Computed values

We ran RPBE//rev-vdW-DF2 on SiH4* + F* -> SiH3* + HF* on Si/Ti-terminated Ti5Si3 (0001) (remark: not checked against measurements; the program warned about an electronic state) and found that its ΔE_rxn (species adsorbed separately) is 2.05 eV.
When CH3CH2I* → CH3CHI* + H* on Rh(111) with 2.5 Me-amd per nm² (1.57 nm² cell, Me-amd: N,N'-dimethylacetamidinate) is calculated with rev-vdW-DF2 (remark: not checked against measurements), the ΔE_rxn (species adsorbed separately) is 0.56 eV.
We ran r²SCAN+rVV10 on the etch step (*Si)SiF3 + Cl(g) → *Si• + SiClF3(g) (Cl• breaking the last Si-Si back bond; once the site has reacted with 2 F2) on Si(100) 2×1 with both atoms of every dimer bearing one F (1.18 nm² cell) (remark: not checked against measurements; its electronic state is in doubt; without the halogen atom's spin-orbit coupling) and found that its reaction energy from the separated reactants to the adsorbed products, before desorption is -2.85 eV.
We ran HSE06-D3(BJ)//r²SCAN+rVV10 on the ligand transfer F* + SiFCl3 → Cl* + SiF2Cl2, which hands Cl to a top Zr atom (originally bonded to 6 F) on β-ZrF4 (100) surface (1.54 nm² cell) (remark: not checked against measurements; the product has a lower form) and found that its ΔE (separated reactants → separated products) is 0.06 eV and its E_des(product) is 0.63 eV.
We ran rev-vdW-DF2 on SiH3Cl(ads) → SiH3(ads) + Cl(ads) on tetragonal WSi2(112) (Si termination, Si precoverage 14.5 nm⁻²) (1.24 nm² cell) (remark: not checked against measurements; the surface itself rearranges; the layer rearranges into a lower form than its reference; an adsorbed state may be short-lived; the search may have missed a lower arrangement of the layer) and found that its ΔE_rxn (species adsorbed separately) is -1.30 eV.
We ran HSE06-D3(BJ)//r²SCAN+rVV10 on the reaction O-H* + O-Mg(C5H5)* → (O)2Mg* + CpH (later ligand exchange; following O-H* + MgCp2 → O-Mg(C5H5)* + CpH; the grafted Mg is bonded to two O and one OH of the surface) on hydroxylated monoclinic HfO2(001) surface bearing 7.6 bridging OH per nm² (1.06 nm² cell) (remark: not checked against measurements) and found that its ΔE_rxn (to separated products) is 2.55 eV, its ΔE_rxn to the separated products at the best site found is 1.62 eV, its reaction energy to the adsorbed products, before desorption is 1.18 eV and its ΔE_des (gaseous product) is 1.38 eV.
When the reaction Si-O + HBr → Si-Br + H-O of one molecule with one Si-O bond in SiCO glass without hydrogen (carbon content 9 at.%, represented by Si42C10O64) (at one 1.68 Å bond picked for a low transition state, with the attacked Si bonded to 3 O and 1 C, and the leaving O to 2 Si at an angle of 125° to the bond) is calculated with PBE0-D3(BJ) on r²SCAN+rVV10 geometries (remark: the same calculation in r2SCAN+rVV10 missed its lab check on reaction energies; the glass is a bond-switching model), the energy of reaction from the separated gas molecule and glass, negative when energetically favored is -1.12 eV.
When the elementary step CH2* + * → CH* + H* on Ir(100) is calculated with r²SCAN+rVV10//rev-vdW-DF2 (remark: not checked against measurements), the ΔE_rxn (species adsorbed separately) is -0.95 eV.